Computed values

r²SCAN gives an O vacancy near the interface of monoclinic ZrO2(001) on amorphous SiO2 (depth 2.6 Å into m-ZrO2 measured from interface 2, 4 Zr neighbours) (remark: one site in one model; the same calculation in HSE06 missed its lab check) a CTL (+2/+1) relative to the m-ZrO2 VBM of 3.04 eV and a CTL (+1/0) relative to the m-ZrO2 VBM of 3.25 eV.